Computed values

Calculations on the gas-phase dissociation Si(allyl)Me3 → Si(allyl)Me2 + CH3 with PBE0-D3(BJ)//ωB97X-D3(BJ) (remark: not checked against measurements) yield a BDE at 0 K of 3.63 eV. With RPBE on r2SCAN geometries, we obtain for migration of the Cu interstitial in CMo (P-6m2) (remark: not checked against measurements) an in-plane migration barrier, (001) plane of 2.49 eV, an E_m (3D), upper bound of 4.65 eV and a dissolution energy of Cu at the rate-limiting saddle point (reference: bulk copper) of 8.40 eV. With rev-vdW-DF2, we obtain for SiHCl2* on Si-terminated tetragonal MoSi2(112) with O* preadsorbed at 12.1 nm⁻² (slab area 1.24 × 10⁻¹⁴ cm² per cell) (remark: the surface itself rearranges; the layer has a lower arrangement that the search missed; may include a further rebuilding of the surface) a total net Bader charge summed over the adsorbate atoms of -0.22 e, a work function shift upon adsorption of -0.03 eV and a highest harmonic vibrational frequency of the adsorbate of 2194 1/cm. With harmonic transition-state theory on optB88-vdW//rev-vdW-DF2, we obtain for the reaction SiClN(C(CH3)(NCH3))(CH3)* → Me-amd* + SiCl* on Si-terminated CoSi2(111) (Me-amd: N,N'-dimethylacetamidinate) (remark: the same calculation in rev-vdW-DF2 missed its lab check on barriers) a lg(k_fwd/s⁻¹) at 200 °C of 0.3, a lg(k_fwd/s⁻¹) at 300 °C of 2.4, a lg(k_fwd/s⁻¹) at 400 °C of 4.0 and a base-10 logarithm of the per-site reverse rate constant in s⁻¹ at 300 °C and unit coverages of 5.6. With scalar-relativistic LDA, we obtain for the Sr + Nb system (two neutral atoms in free space) (lowest state found, head-on (180° c.m. scattering), c.m. energies) (remark: not checked against measurements) a r_min at 1000 eV of 0.646 angstrom and a r_min at 3000 eV of 0.4632 angstrom. Calculations on the reaction C4H11OSi* → CH3* + C3H8OSi* at a full inhibitor layer of methoxytrimethylsilane (bound by SiMe3(OMe) → SiC4H11O* + ½ H2; 2.7 per nm²) on clean tungsten (110) surface (1.48 nm² of surface per supercell) with transition-state theory on rev-vdW-DF2//r2SCAN+rVV10 (remark: r2SCAN+rVV10 missed its lab check on layers' densities and losses; a product that is written as adsorbed lies loose; other bonds change too; some of the layer's molecules broke further as it was packed; the product can fall back, so it assumes a further step that takes 1 s; the products may lie far above their lowest places) yield a log10(net TOF / s⁻¹) at 150 °C, without competing reactions of -5.0, a log10(net TOF / s⁻¹) at 250 °C, without competing reactions of -4.0, a log10(net TOF / s⁻¹) at 350 °C, without competing reactions of -3.4 and a log10(net TOF / s⁻¹) at 450 °C, without competing reactions of -2.9. With r2SCAN, we obtain for F on O's site in amorphous InGaZnO4 (charge -1, as a fluoride ion, with two electrons trapped near it, with F bonded to Ga at 2.21 Å, In at 2.22 Å, Zn at 2.29 Å) (remark: a learned potential made the glass; in a larger cell the conduction band may take its electrons; a lower form of another sort isn't counted) a largest harmonic vibrational wavenumber with only the defect atoms free to move of 312 1/cm and a net atomic charge of that F from Bader analysis of -0.82 e. Calculations on a Ga vacancy complexed with N substituting for O in β-Ga2O3 (C2/m) (lowest-energy structure taken separately for each charge) with r2SCAN (remark: not checked against measurements) yield an Ω_rel for q = +4 with E_F at the valence-band maximum of 3.5 Å3, a relaxation volume at charge +4, Fermi level at the bottom of the conduction band of 32.3 Å3, a change in formation energy per unit tensile biaxial strain in the (001) plane for charge state +4 with the Fermi level at the valence band maximum of -5 meV/% and a formation energy change per unit tensile strain under [100] uniaxial stress, q = +4, E_F at the valence band maximum of -14 meV/%. Calculations on the reaction Ru(dmbd)(CO)3* → Ru(CO)3* + dmbd* on Ru(0001) precovered with 10.1 H per nm² (1.59 nm² cell, dmbd: 2,3-dimethylbutadiene) with rev-vdW-DF2 (remark: this method missed its lab check on clean surfaces' barriers; the search may have missed a lower arrangement of the layer; a lower path may have been missed; only an estimate, as no saddle converged) yield an energy barrier for the surface reaction from the adsorbed initial state of 0.95 eV and an E_TS relative to the gas-phase reactant of -2.17 eV. With LC-ωPBE-D3(BJ)/SMD//B3LYP-D4, we obtain for the aqueous oxidation of the Si-Si bond of SiH2(OH)-SiH2PH2 (a cluster model of phosphorus-doped silicon) by peracetic acid (3 additional explicit water molecules, 1 M etchant, stepwise oxidation) (remark: this method missed its lab check; in ωB97M-V/SMD it lies below a neighboring minimum, so is no barrier from that side) a G(TS1) − ΣG(isolated reactants) at 25 °C (Si–O bond formation and 2 H transfers) of 71.5 kJ mol⁻¹. Calculations on an N atom (bonded to 2 H and C, and to Rh of the surface) of intact adsorbed MeNH2 on adsorbate-free Rh(111) (at a coverage of 1.01/nm²) with PBEsol ΔSCF on r2SCAN+rVV10 geometries (remark: its lab check passed, but had no case like this) yield a N 1s binding energy (referenced to the Fermi level, calibrated to one measured line) of 399.86 eV. With harmonic transition-state theory on rev-vdW-DF2, we obtain for CH2C(O)O* dissociation into CH2* and CO2* on Ni(111) (remark: this method missed its lab check on barriers) a lg(k_fwd/s⁻¹) at 200 °C of 7.4, a lg(k_fwd/s⁻¹) at 300 °C of 8.5, a lg(k_fwd/s⁻¹) at 400 °C of 9.2 and a base-10 logarithm of the per-site reverse rate constant in s⁻¹ at 300 °C and unit coverages of 5.8. Calculations on the reaction GeH3* → GeH2* + H* (decomposition of an adsorbed fragment; the group's H moves to a surface Si atom that is three or more bonds from its site, and its Ge atom bonds to a surface Si atom that is two bonds from its site) at the two atoms of one dimer (Si-GeH3 and Si-H) on Si(001)-(2×1), otherwise clean, 1 subsurface P atom under the site (slab model with a 2.36 nm² lateral cell) with r2SCAN+rVV10 (remark: a bare dimer is flat rather than buckled in some state) yield a change in zero-point energy on reaction of 0.02 eV. Calculations on gaseous AlCl(NiPr2) (name: chloro(diisopropylamido)aluminium) with binary-encounter-Bethe (BEB) theory on Hartree-Fock orbitals with an ωB97M-V threshold (remark: not checked against measurements) yield a total cross section for ionization by electron impact at 50 eV of 22.4 Å², a total cross section for ionization by electron impact at 70 eV of 23.7 Å², a total cross section for ionization by electron impact at 100 eV of 22.9 Å², a total cross section for ionization by electron impact at 200 eV of 18.0 Å², a total cross section for ionization by electron impact at 500 eV of 10.4 Å² and a total cross section for ionization by electron impact at 1000 eV of 6.29 Å². With ωB97M(2) with measured sublimation enthalpies and rev-vdW-DF2's formation energy of the solid, we obtain for the reaction Ni(acac)2(g) + 2 SiH3Cl(g) → NiSi2(s) + 2 CH3C(O)CHCCH2(g) + H2(g) + 2 HCl(g) + 2 H2O(g) (acac: acetylacetonate) (remark: the same calculation in ωB97M-V missed its lab check) a 298 K reaction enthalpy of 3.75 eV. Calculations on CF2C(O)CC(CF)O adsorbed on Cu(111) with rev-vdW-DF2 yield a total net Bader charge summed over the adsorbate atoms of -1.28 e, a ΔΦ upon adsorption (1 adsorbate per 1.41 nm²) of 0.55 eV and a highest harmonic vibrational frequency of the adsorbate of 1589 1/cm. Calculations on wurtzite-type AlN with magnesium substituted on 25% and tantalum on 12.5% of the cation sites (film orientation (0001), -3% biaxial strain, Al30Mg12Ta6N48 simulation cell, one quasi-random structure) with PBEsol (remark: the same calculation in r2SCAN+rVV10 missed its lab check) yield an ε∞ (E ⊥ c) of 5.20 and a high-frequency relative permittivity ε_∞ along c of 5.61. Calculations on the band of the N-C stretch of CH2 bonded to C and N (mixed with the rock of CH3 bonded to C; the 3rd highest in wavenumber of 3 such; one mode per cell) at the reacting site after the step Hf(NEtMe)4 → Hf(NEtMe)3* + NEtMe* on clean β-Si3N4(0001) slab (computational cell 1.5 nm² in area) with PBEsol (remark: not checked against measurements; the product may have lower forms) yield an absolute IR intensity A per cell (E-field perpendicular to the surface) of 2.9 km/mol. With RPBE, we obtain for interstitial Al in Al3Sc (Pm-3m) (remark: not checked against measurements) an effective defect formation energy in the stoichiometric compound at 300 °C of 2.83 eV. With PBEsol, we obtain for antipolar orthorhombic Pbca HfO2 with an iron cation fraction of 18.8% and a compensating oxygen-vacancy concentration of 4.69% of O sites (unstressed, disorder represented by a single Hf26Fe6O61 quasirandom cell) (remark: not checked against measurements) a smallest pseudocubic lattice constant of 4.975 angstrom, a median of the three pseudocubic lattice parameters of 5.036 angstrom and a maximum pseudocubic lattice parameter of 5.185 angstrom. With r2SCAN, we obtain for V_O–N complex near the a-SiO2/a-InGaZnO4 interface (at a depth of 0.3 Å in amorphous SiO2 from interface 1) (remark: one site in one model; shallow levels aren't counted; includes a wider rearrangement of the stack) a lowest-formation-energy charge state with the Fermi level at the valence band edge of amorphous InGaZnO4 of 3 e and an equilibrium defect charge in the n-type limit, E_F = E_C of amorphous InGaZnO4 of -1 e. With scalar-relativistic r2SCAN, we obtain for the Ru + Pd system (two neutral atoms in free space) (Φ = V/V_C, with V_C the bare-nucleus Coulomb repulsion, lowest electronic state found) (remark: not checked against measurements) an interatomic screening function at 0.35 Å separation of 0.0973, an interatomic screening function at 0.4 Å separation of 0.0762, an interatomic screening function at 0.45 Å separation of 0.0609, an interatomic screening function at 0.5 Å separation of 0.0498, an interatomic screening function at 0.6 Å separation of 0.0341 and an interatomic screening function at 0.7 Å separation of 0.0231. With RPBE//r2SCAN+rVV10, we obtain for aluminum (110) surface, bare before adsorption, with 8.9 × 10¹⁴ Cl atoms/cm² adsorbed (periodic surface cell, 0.90 nm² in area) (remark: a rebuilt layer, which a real surface needn't reach; r2SCAN+rVV10 missed its lab check on level shifts) a work function of 5.17 eV and a work function change relative to the unmodified surface of 1.14 eV. With HSE06 on r2SCAN+rVV10 geometries, we obtain for wurtzite GaN with Zn on 8.33% of the cation sites and O on 8.33% of the anion sites (fully relaxed, one Ga44Zn4N44O4 SQS, lowest unconstrained polarization switching pathway found for 48 f.u.) a calculated bandgap energy (at the transition state) of 2.83 eV. Calculations on the gas-phase reaction SiEt3 → SiEt2 + Et with a collision-limit estimate on r2SCAN-D4//PBE0-D3(BJ) (remark: not checked against measurements) yield a log10 of the upper-bound first-order rate constant (s⁻¹) in the high-pressure limit at 200 °C of -8.4, a log10 of the upper-bound first-order rate constant (s⁻¹) in the high-pressure limit at 300 °C of -3.5 and a log10 of the upper-bound first-order rate constant (s⁻¹) in the high-pressure limit at 400 °C of 0.0. With HSE06 ΔSCF on r2SCAN geometries, we obtain for interstitial H in cubic Sc2O3 (Ia-3) (charge +1, atom: Sc with 6 O at 2.01 to 2.43 Å, 3.4 Å from the defect) (remark: such values missed their lab check, which had only other elements) a Sc 2p core-level shift relative to the same site in the perfect crystal of 0.49 eV and a Sc 2p BE shift referenced to the mean over Sc sites in the pristine host of 0.46 eV. Calculations on gaseous YCp3 (name: tris(cyclopentadienyl)yttrium) with B2GP-PLYP-D3(BJ)//ωB97X-D3(BJ) (remark: not checked against measurements; an electronic state is unsure) yield an EA (vertical) of -0.10 eV. Calculations on a Si vacancy in 4H-CSi (4H polytype, charge -1, spin 3/2, on the hexagonal site of Si, about C3v symmetry, nucleus: Si with 4 C at 1.84 to 1.90 Å, 1.84 Å from the atom with the most spin, mean of 3 alike) with DD-PBE0 on HSE06 geometries yield a site spin magnetisation (Voronoi-cell integration) of 0.009 electrons. Calculations on a 4-atom Mo cluster on bare TiC(100) (lowest form found, unreacted with the surface) with PBEsol (remark: the same calculation in r2SCAN+rVV10 missed its lab check; rests on an intact structure that is metastable against reacting with the surface) yield a detachment energy of one atom to an isolated adatom of 2.60 eV. Calculations on gaseous Mo(vinyl)F5 (name: pentafluoro(vinyl)molybdenum) with ωB97M-V//ωB97X-D3(BJ) yield a Mo 4d weight in the excess-electron MO of the relaxed anion of 64 %, a F 2p weight in the excess-electron MO of the relaxed anion of 22 %, a C 2p weight in the excess-electron MO of the relaxed anion of 10 %, a proportion of the additional electron's orbital in the relaxed negative ion not described by the free atoms' occupied shells of 5 % and an RMS radius of the excess-electron orbital in the relaxed anion of 1.5 angstrom. With DD-PBE0 on HSE06 geometries, we obtain for an interstitial N atom complexed with F substituting for O in monoclinic HfO2 (P21/c) (charge +1, spin 1/2, on the O site with 3 Hf at a mean 2.08 Å, about C1 symmetry, nucleus: Hf with 7 O at 2.04 to 2.31 Å and 1 N at 2.78 Å, 2.78 Å from the atom with the most spin) (remark: this charge is never the stable one) a site spin magnetisation (Voronoi-cell integration) of 0.003 electrons. With r2SCAN-D4//ωB97X-D3(BJ), we obtain for RuH(CO)4⁻ formation by electron attachment to gas-phase RuH2(CO)4 with loss of a neutral hydrogen atom (remark: not checked against measurements) a reaction threshold energy from thermochemistry at 0 K of 0.25 eV.